DFT results

When CuAu-ordered GaAs0.5P0.5 (P-4m2) (lattice fixed to that of Al2AsP) is calculated with GGA-PBEsol, the calculated bandgap energy is 0.77 eV. Experimentally, unstrained GaAs0.5P0.5 (alloy, F-43m) has a band gap of 2.05 eV.